DFT results

## surface reaction MoO<sub>2</sub>Cl<sub>2</sub>(ads) + Si(ads) → MoO<sub>2</sub>Cl(ads) + SiCl(ads) on Mo(321) bearing 5.4 preadsorbed Si per nm², lateral cell area: 1.11 nm²
rev-vdW-DF2 results
remark: the barrier may be too low, as DFT didn't follow the whole path
Mo–Cl distance in the transition state, breaking bond: 2.58 angstrom
Cl-Si bond length in the transition state (forming bond): 2.26 angstrom
transition-state imaginary-mode wavenumber with immobile slab atoms, sign dropped: 33 cm⁻¹
net adsorbate charge at the transition state from Bader analysis: -2.28 e
ZPE correction to the forward barrier: 0.00 eV